Computed values

## a-InGaZnO (In:Ga:Zn = 2:1:3), O atom (of a hydroxyl; neighbours Zn at 2.06 Å (which has 4 O), In at 2.08 Å (5 O), Zn at 2.26 Å (5 O); H at 1.039 Å; 1.04 Å from the defect) at an O vacancy holding two H (charge +2; as one H on metal and a hydroxyl; the missing O was bonded to 3 In and 1 Zn; nearest metals In at 2.0 Å, Zn at 2.3 Å, In at 2.4 Å, In at 2.8 Å and Zn at 2.8 Å)
LAK on r2SCAN geometries results
remark: such values missed their lab check; a learned potential made the glass
nuclear quadrupole coupling constant C_Q of ¹⁷O: 3.63 MHz
quadrupolar asymmetry: 0.52

## WO₂Cl₂ + HBr → WO(OH)BrCl₂ (addition, gas phase)
transition-state theory with Eckart tunneling on ωB97M-V//ωB97X-D3(BJ) results
remark: not checked against measurements; part of the path wasn't followed, so the barrier may be higher; may be far slower at low pressure
log₁₀ reaction probability per collision (100 °C, high-pressure limit): -9.2
log₁₀ reaction probability per collision (200 °C, high-pressure limit): -8.2
log₁₀ reaction probability per collision (300 °C, high-pressure limit): -7.5
log₁₀ reaction probability per collision (400 °C, high-pressure limit): -7.0